crystal	system	method	remark	result
beryllium and silicon co-doped zinc blende AlN, 4.17 at.% Be and 4.17 at.% Si on the cation sublattice	stress-free, one quasi-random Al44Be2Si2N48 cell	HSE06 on r2SCAN+rVV10 geometries	not checked against measurements	energy relative to the wurtzite phase 55.9 meV per formula unit
amorphous oxide with a metal composition of In:Ga:Zn = 4:2:3	O atom (bonded to 2 In and 2 Zn; 2.78 Å from the defect) at an O vacancy holding one H (charge -1; as H on metal; the missing O was bonded to 1 In, 1 Ga and 2 Zn; nearest metals Zn at 1.6 Å, Ga at 1.7 Å, Zn at 2.0 Å, In at 2.6 Å and Zn at 3.2 Å)	HSE06 on r2SCAN geometries	such values missed their lab check; a learned potential made the glass; it may ionize in a larger cell; metals trap two of the electrons, and in HSE06 such forms are almost never as stable as charge +1	quadrupole coupling C_Q of ¹⁷O -3.58 MHz
O interstitial near the amorphous Al2O3/amorphous InGaZnO4 interface	1.5 Å into the amorphous InGaZnO4 from interface 2, bonded to 1 Al + 1 O at charge 0, bonded to 1 Al + 2 In at charge -2	HISS	one site in one model; a metastable level in HSE06; includes a wider rearrangement of the stack; not converged with the cell's size; the same calculation in HSE06 missed its lab check	transition level above valence band of amorphous InGaZnO4 (-1/-2) 1.63 eV
bare (100)-oriented copper surface	adsorbed atomic Cl, coverage 0.99 per nm²	r2SCAN on r2SCAN+rVV10 geometries	-	work function with the adsorbate 4.66 eV